Computed values

| Crystal | Symmetry | Method | Closest Cs–Cl contact distance [Å] | Closest Cs–At contact distance [Å] |
|---|---|---|---|---|
| monoclinic At$_2$Cl$_3$Cs$_5$ | C2/m | r2SCAN+rVV10 | 3.34 | 3.95 |